Simulation summary

compound & symmetry & case & theory & remark & result \\
\hline
HfZrO$_{4}$ & Pc & C atom occupying an O lattice site, on the O sublattice with 1 Hf and 2 Zr neighbours, average bond length 2.11 Å, total magnetization 0 μB for q = 0 and 1 μB for q = -1, in a metastable structure at q = -1 & DD-r²SCAN & one charge is never the lowest (negative U) & offset ΔQ of the potential energy curve minima for charge states 0 and -1 5.55 amu^½ Å; maximum displacement of any atom between the q = 0 and q = -1 geometries 0.65 Å \\
(V_S + H) near the interface of monolayer WS$_{2}$ with an overlying amorphous HfO$_{2}$ film & - & 1.5 Å inside the WS$_{2}$ monolayer, measured from interface 1 & HSE06+D3(BJ) & one site in one model & net spin moment of the cell at charge -3 0.00 Bohr magnetons; shortest bond length of the H atom, to W, charge state -3 1.858 Å; intrinsic atomic orbital charge, H atom, q = -3 -0.15 e \\
BN & F-43m & Si on B's site next to a vacancy of B, charge -1, spin 1/2, about Cs symmetry, nucleus: B with 4 N at 1.52 to 1.58 Å, 1.52 Å from the atom with the most spin, mean of 2 alike & HSE06 & in a test radical the isotropic part was over 25% off the all-electron value & A(¹¹B) principal value (smallest in magnitude) -14.4 MHz; boron-11 HFC principal value (second largest in magnitude) -23.3 MHz; ¹¹B hyperfine tensor eigenvalue of largest magnitude -24.1 MHz; core-polarization correction to the ¹¹B Fermi-contact hyperfine coupling 2.22 MHz \\
amorphous In-Ga-Zn-O (In:Ga:Zn = 2:1:3) & - & In atom (bonded to 6 O; 3.78 Å from the defect) at an O vacancy (charge +2; the missing O was bonded to 2 In and 2 Zn; nearest metals Zn at 2.1 Å, In at 2.3 Å, In at 2.3 Å, Zn at 2.4 Å and Zn at 3.5 Å) & r2SCAN & such values missed their lab check, which had only other elements; a learned potential made the glass & ¹¹⁵In nuclear quadrupole coupling constant (C_Q) 360 MHz; asymmetry parameter η of the electric field gradient tensor 0.33 \\
formation of Rh(CH$_{2}$CHCH$_{2}$)(CO)* and CO* from Rh(CH$_{2}$CHCH$_{2}$)(CO)$_{2}$* on the (111) facet of Rh already carrying 7.9 CO* per nm² & - & surface cell area 1.01 nm² & harmonic transition-state theory on RPBE//rev-vdW-DF2 & may be too fast, as any rise to the separated fragments isn't counted; the reactant is unbound in this method, so this means little & log10 of the forward rate constant in s⁻¹ at 200 °C 8.6; log10 of the forward rate constant in s⁻¹ at 300 °C 9.3; log10 of the forward rate constant in s⁻¹ at 400 °C 9.9 \\
bare Si(100), with buckled dimers (p(2×2)) & - & one impact of a neutral 5 eV F atom, incident along the normal, aimed at a point 0.1 Å from the highest Si atom, on a line that passes 0.10 Å from Si at the top and 1.82 Å from Si 1.4 Å below the top, slab at 0 K, depths below the host's highest atom, negative above it & r²SCAN molecular dynamics & one trajectory, not a mean & projectile depth in the 1.2 fs snapshot -3.31 Å; projectile depth in the 9.1 fs snapshot -2.68 Å; projectile depth in the 16.4 fs snapshot -2.04 Å; projectile depth in the 22.9 fs snapshot -1.41 Å; projectile depth in the 26.1 fs snapshot -1.19 Å; projectile depth in the 51.6 fs snapshot -1.51 Å \\
hydroxylated anatase TiO$_{2}$(001) at a terminal OH coverage of 4.7 nm⁻² & - & C atom (in C5H9N2, which has no bond to the surface; bonded to H, C and N; one of 2 alike) of reacted 1,3-dimethylimidazol-2-ylidene (turned into C5H9N2 (with H from the slab, with no bond to the surface)), θ = 0.78 nm⁻² & HSE06 ΔSCF on r²SCAN+rVV10 geometries & not checked against measurements; the real surface's full reconstruction is left out; other products may be lower & core-level C 1s binding-energy shift (relative to C bonded to H, C and N in gaseous IMe) 1.58 eV \\
Ru(CO)$_{5}$ on NH/Ru(0001) at a precoverage of 7.5 NH/nm² & - & surface cell area 1.59 nm² & r²SCAN+rVV10//rev-vdW-DF2 & the same calculation in rev-vdW-DF2 missed its lab check on clean surfaces; a ligand is bound by another atom than usual; an adsorbed state may be short-lived; it may split as it lands; the layer has a lower arrangement that the search missed & energy of adsorption (negative = exothermic) -5.00 eV; change in adsorption energy relative to the clean surface (positive = weaker binding) 0.32 eV \\
a-In-Ga-O (cation ratio In:Ga = 1:1) & - & Ga atom (bonded to 4 O; to 5 O without the defect; 3.01 Å from the defect) at interstitial H (charge +1; as a hydroxyl; nearest metals In at 2.5 Å, Ga at 2.7 Å, In at 2.7 Å, In at 2.8 Å and Ga at 2.9 Å) & r2SCAN & such values missed their lab check; a learned potential made the glass; the sign means little, as η is near 1 & ⁷¹Ga quadrupole coupling constant (C_Q) 30.5 MHz; asymmetry parameter η of the electric field gradient tensor 0.93 \\
gas-phase dissociation Sc(OH)(OEt)2⁻ → Sc(OEt)2⁻ + OH & - & - & ωB97M-V//ωB97X-D3(BJ) & not checked against measurements & dissociation energy at 0 K 4.90 eV \\
reaction Ru(acac)2(CO)2* → Ru(acac)2(CO)* + CO* on Al-terminated RuAl(100) precovered with 22.3 Ru per nm² & - & 1.61 nm² cell, acac: acetylacetonate & RPBE//rev-vdW-DF2 & the program warned about an electronic state; the search may have missed a lower arrangement of the layer & intrinsic activation energy of the surface step, from the adsorbed reactant 1.25 eV; saddle-point energy with respect to the gaseous reactant -0.45 eV \\
amorphous In-Ga-Zn-O (In:Ga:Zn = 1:2:1) & - & In atom (bonded to 6 O at 2.10 to 2.35 Å), defect-free, melt-quenched sample 5 & HSE06 on r²SCAN geometries & such values missed their lab check, which had only other elements; a learned potential made the glass & ¹¹⁵In nuclear quadrupole coupling constant (C_Q) -210 MHz \\